Computed values

At the harmonic transition-state theory on RPBE//rev-vdW-DF2 level, the reaction (CH3)3CNH2* → CH3C(CH2)(CH3)NH2* + H* on Ru(0001) precovered with 1.9 (MeCp) per nm² (1.59 nm² cell) (remark: any barrier to entering the layer is left out; may be too fast, as any rise to the separated fragments isn't counted) shows a log10 of the reaction probability per collision from the gas (300 °C, if the layer doesn't block it) of -14.4.
At the ωB97X-D3(BJ) level, the reactant complex (RC) of the protolysis SiCl(OH)3(g) + H2O(g) → Si(OH)4(g) + HCl(g) (2S+1 = 1) shows a H-Cl distance (bond that the reaction forms) of 4.13 Å and a H-Cl Mayer bond order (bond that the reaction forms) of 0.00.